DFT results

Within HSE06, H_i in the interface region of Al2O3 on In-terminated InP(001) (6.1 Å into the InP from interface 2, the lower cation-terminated (001) face of InP against Al2O3, bonded to 1 P at charge +1, bonded to 1 In at charge -1) (remark: one site in one model; shallow levels aren't counted; its depth differs with its charge) is found to have an equilibrium charge state with E_F = E_VBM of InP of 1 e and a thermodynamically stable charge state at E_F = E_CBM in InP of -1 e.